DFT results

We ran r²SCAN+D3(BJ) on ZrSSe (C2/m, #12) (cell parameters taken from SnSSe) and found that its hole mass (harmonic mean over directions) is 0.376 m_e.

We ran PET-OMat-S+D3(BJ) (machine-learned potential) on In$_2$Al$_2$BAs$_5$ (Cm, #8) (-2% (001) biaxial strain) and found that its energy relative to the unstrained cell is 6.522 meV/atom and its mean in-plane stress, positive in tension is -2.347 GPa.

We ran PBEsol on GeSi$_2$ (I$\bar{4}$m2, #119) and found that its volume is 21 Å³ per atom.

We ran r2SCAN on YLuSi$_2$O$_7$ (C2, #5) (-0.8% uniaxial deformation along [001]) and found that its lattice constant a is 6.841 Å, its lattice constant b is 8.947 Å, its lattice constant c is 4.695 Å, its density is 5.102 g/cm³, its mean distance to the nearest neighbour is 1.736 Å and its shortest distance from Y to its first shell of neighbours is 2.240 Å.

When a two-dimensional structure of PtTe is calculated with r2SCAN (remark: without LO-TO splitting), the highest zone-center phonon frequency is 170 cm⁻¹.

When Pt2NiCuAl5 (P3m1) (+1.5% uniaxial strain along [0001]) is calculated with revTPSS (remark: doubtful), the energy relative to the unstrained cell is 0.975 meV/atom.

When LaIr3 (R-3m) (at 12 GPa) is calculated with PBEsol, the volume is 17 Å³ per atom.

When PbZn$_2$SSe$_2$ (P$\bar{3}$m1, #164) is calculated with PET-OMAD-S (machine-learned potential), the lowest optical phonon at the zone centre (negative if imaginary) is -102.0 cm⁻¹.